First-principles data

| crystal | case | theory | remark | result |
|---|---|---|---|---|
| amorphous 1:1:4 indium-gallium-zinc oxide | O atom (bonded to 1 Ga and 2 Zn at 1.79 to 1.95 Å), quenched, defect-free, sample ID 4 | HSE06 on r2SCAN geometries | such values missed their lab check; a learned potential made the glass; the sign means little, as η is near 1 | C_Q (e²qQ/h) of ¹⁷O 3.96 MHz |
| AbA BcB AbA BcB polytype of 4-layer MoSe2 | sites labeled bottom to top, uppercase for anions, carriers induced equally by top and bottom gates, Fermi-Dirac occupations at 300 K, frozen geometry | r2SCAN+rVV10 | not checked against measurements | fraction of carriers in layer 1 from the bottom at an electron density of 0.3×10¹³ cm⁻² 0.17; fraction of carriers in layer 2 from the bottom at an electron density of 0.3×10¹³ cm⁻² 0.30; fraction of carriers in layer 3 from the bottom at an electron density of 0.3×10¹³ cm⁻² 0.39; fraction of carriers in layer 4 from the bottom at an electron density of 0.3×10¹³ cm⁻² 0.14; fraction of carriers in layer 1 from the bottom at an electron density of 1×10¹³ cm⁻² 0.21; fraction of carriers in layer 2 from the bottom at an electron density of 1×10¹³ cm⁻² 0.28 |
| the reaction SiH2F2* → SiHF2* + H* on Si-terminated TaSi2(10-12) | - | harmonic transition-state theory on RPBE//rev-vdW-DF2 | - | log₁₀ of the forward rate constant kf (s⁻¹) at 200 °C 12.6; log₁₀ of the forward rate constant kf (s⁻¹) at 300 °C 12.7; log₁₀ of the forward rate constant kf (s⁻¹) at 400 °C 12.8; log10(k_rev/s⁻¹) at 300 °C, per site at unit coverages 10.7; log₁₀ of the surface reaction probability per collision from the gas phase at 300 °C -3.5 |
| gas-phase ion-pair formation e⁻ + GaCl2(StBu) → GaCl2⁻ + StBu⁺ (rearranged) + e⁻ | - | ωB97M-V//ωB97X-D3(BJ) | not checked against measurements | thermodynamic energy threshold E_thr at 0 K 6.52 eV |
| loss of one H atom from adsorbed BHCl to the Rh(111) surface, leaving BCl* and H* | - | rev-vdW-DF2 | this method missed its lab check; the saddle is mainly another motion than the bond's breaking | Ea from the adsorbed reactant 0.03 eV |
| gas-phase oxidative addition Rh(C2H4)(acac) + NH3 → RhH(C2H4)(acac)(NH2) | acac: acetylacetonate | ωB97M-V//ωB97X-D3(BJ) | this method missed its lab check on transition metals' reaction enthalpies | enthalpy of reaction at 298 K -16.2 kJ/mol; ΔG of reaction at 100 °C and 1 bar 40.8 kJ/mol; ΔG of reaction at 200 °C and 1 bar 56.0 kJ/mol; ΔG of reaction at 300 °C and 1 bar 71.0 kJ/mol; ΔG of reaction at 400 °C and 1 bar 85.9 kJ/mol |
| SiCl4 adsorbed on the NiSi (010) facet terminated by nickel and silicon (b axis shortest, c axis longest) | - | r2SCAN+rVV10//rev-vdW-DF2 | the same calculation in rev-vdW-DF2 missed its lab check | E_ads (negative if bound) -0.46 eV; ΔEf (vs. HCl(g), SiH4(g), H2(g)) -3.78 eV |
| gaseous Co(CO)2⁻ | singlet, anion of: dicarbonylcobalt | ωB97M-V//ωB97X-D3(BJ) | a ground state's spin is unsure; spin-contaminated | electronic energy of the triplet state with respect to the singlet state 0.16 eV |